- clean (100) surface of MgO, surface Mg atom (bonded to 5 O, and to F of the adsorbate; level with the adsorbate-free surface's top heavy atom) beside reacted F2 (split into 2 × F (on Mg)), adsorption density 0.71 nm⁻²: HSE06 ΔSCF on r²SCAN+rVV10 geometries (remark: its lab check passed, but had no case like this; its calibration, in a metal, may not carry over; other products may be lower) Mg 2p3/2 core-electron binding energy (CEBE) from the adsorbate-free substrate's vacuum level on a scale anchored to one measured line 54.28 eV